{"compound": "rhombohedral MgAg", "space_group": "No. 166", "method": "GGA-PBE", "density of states within about 0.4 eV of the Fermi level [states/eV per atom]": 0.310}
{"compound": "orthorhombic Si4C3Ge", "space_group": "No. 38", "system": "Sn on the Ge site (Sn_Ge), 1 in every 4 substituted", "method": "r2SCAN+D3(BJ)-ATM", "density of states within about 0.4 eV of the Fermi level [states/eV per atom]": 0.100}
{"compound": "stibnite Sb2S3", "system": "ultrathin sheet, 1L", "method": "HSE06@PBE", "ionization potential [eV]": 5.8}
{"compound": "monoclinic BiSb3Te6", "space_group": "No. 8", "system": "ultrathin sheet, 1L", "method": "PBE+D3(BJ)", "cleavage energy [J/m²]": 0.5}